Calculated properties

crystal; case; method; Si-F Wiberg bond order (bond to the leaving group); intrinsic atomic orbital charge on the central Si [e]; intrinsic atomic orbital charge on the leaving F [e]
the second transition state in the aqueous cleavage of the Si-F bond of Si(OH)3-F by water; "no further explicit waters, etchant at 1 mol/L, associative path; at this point: Si-F breaks and H transfer"; ωB97M-V/SMD//B3LYP-D4; 0.20; 1.96; -0.72